r2SCAN+U shifted to the HSE06 gap predicts that Na5Ni6O12 (P1) has a long-wavelength refractive index of 2.34, an electronic contribution to the dielectric constant of 5.47, a 589 nm refractive index of 2.68, a static electronic birefringence of 0.497, a birefringence at a wavelength of 589 nm of 0.658 and an E_onset (direct absorption, α = 1/μm) of 2.11 eV.

r2SCAN+rVV10 shifted to the HSE06 gap gives GeAtBr (P3m1) a long-wavelength refractive index of 2.80, an electronic contribution to the dielectric constant of 7.83, a 589 nm refractive index of 3.14, a static electronic birefringence of 0.158, a birefringence at a wavelength of 589 nm of 0.239 and an E_onset (direct absorption, α = 1/μm) of 2.62 eV.

r2SCAN shifted to the HSE06 gap predicts that Ra(BF4)2 (C2/m) has a long-wavelength refractive index of 1.42, an electronic contribution to the dielectric constant of 2.01, a 589 nm refractive index of 1.42, a static electronic birefringence of 0.004, a birefringence at a wavelength of 589 nm of 0.004 and a V-number of 140.

r2SCAN+rVV10 shifted to the HSE06 gap predicts that C14H7ClN4O5 (P-1) has a long-wavelength refractive index of 1.92, an electronic contribution to the dielectric constant of 3.68, a 589 nm refractive index of 2.01, a static electronic birefringence of 0.625, a birefringence at a wavelength of 589 nm of 0.742 and a V-number of 11.

r2SCAN+U shifted to the HSE06 gap predicts that LiAc4Ti3O12 (P-1) has a long-wavelength refractive index of 2.27, an electronic contribution to the dielectric constant of 5.14, a 589 nm refractive index of 2.37, a static electronic birefringence of 0.122, a birefringence at a wavelength of 589 nm of 0.884 and an E_onset (direct absorption, α = 1/μm) of 1.87 eV.

r2SCAN+rVV10 shifted to the HSE06 gap gives Rb3Tm2SbTe6 (C2/m) a long-wavelength refractive index of 2.75, an electronic contribution to the dielectric constant of 7.58, a 589 nm refractive index of 3.24, a static electronic birefringence of 0.262, a birefringence at a wavelength of 589 nm of 0.534 and an E_onset (direct absorption, α = 1/μm) of 2.62 eV.

r2SCAN+rVV10 shifted to the HSE06 gap predicts that Cs5AsSe4F2 (Amm2) has a long-wavelength refractive index of 1.86, an electronic contribution to the dielectric constant of 3.45, a 589 nm refractive index of 1.94, a static electronic birefringence of 0.022, a birefringence at a wavelength of 589 nm of 0.025 and an E_onset (direct absorption, α = 1/μm) of 2.72 eV.

r2SCAN shifted to the HSE06 gap gives SrScO(AsO4) (C2/c) a long-wavelength refractive index of 1.80, an electronic contribution to the dielectric constant of 3.25, a 589 nm refractive index of 1.83, a static electronic birefringence of 0.129, a birefringence at a wavelength of 589 nm of 0.141 and a V-number of 44.